Simulation summary

Formula; Space group; System; Method; Remark; Result; lab value
ZnV2N; P63/mmc, no. 194; -; PET-MAD-S 1.6 (machine-learned potential); -; bulk modulus 148 GPa; -
CrZnScO4; Imma, no. 74; -; r2SCAN; -; "unit-cell edge length a 5.929 Å; b-axis lattice constant 6.127 Å; c-axis lattice parameter 8.501 Å"; -
AgAlSe2; P-4m2; Zn substituting for Ag, 1 in 8; MS-PBEl; -; "theoretical max. energy gap near E_F 1.037 eV; theoretical E_gap (HOMO-LUMO) 0.000 eV"; undoped AgAlSe2 (chalcopyrite, I-42d): band gap 2.55 eV
InZnSc6; P4/mmm, no. 123; neutral Sc vacancy (V_{Sc}) (next to 4 In and 8 Sc), 32-atom supercell; r2SCAN+SOC; -; mean density of states in a window of roughly ±0.4 eV centred on E_F 1.268 states/eV per atom; -
Li2MgGeTe4; I-4; I substituting for Te, 1 in 16; TASK; -; "total spin magnetic moment of the cell 1 μ_B; largest on-site spin moment 0.264 μ_B"; -
SnTl2SrCl6; R3, no. 146; Br replacing Cl (Br_{Cl}) (site 2 of 2), substitution level 1/18; r2SCAN; -; ΔE_sub 0.33 eV; -
ordered Mg0.5Hg0.25Zn0.25Se; I-42m, no. 121; -; r2SCAN; -; volume 26.1 Å³/atom; -
Y8P3Se4S; R-3m, no. 166; neutral P self-interstitial (P_{i}), pure-element reservoirs, 32-atom supercell; vdW-DF-C09; doubtful: it includes the strain energy of another functional's geometry; defect formation energy 1.99 eV; -
Er2Mg; I4/mmm, no. 139; -; HISS; -; magnetic moment per atom 1.72 μ_B/atom; -
NpSeO5; -; isolated sheet; PBEsol; -; largest on-site spin moment 0.767 μ_B; -
InZr4MgC2; P-6m2, no. 187; Si replacing In (Si_{In}), substitution level 1/4; HSE06; -; ΔE_sub 0.25 eV; -
Zn3AuBa2; Fmmm, no. 69; Cu replacing Au (Cu_{Au}), substitution level 1/4; PET-OMat-S (machine-learned potential); -; ΔE_sub 1.32 eV; -